ordered Pd₃Sn₀.₇₅Ge₀.₂₅ (space group P4/mmm, #123) by r2SCAN -> mean ε2 over 800–2500 nm (interband only, no Drude term) 48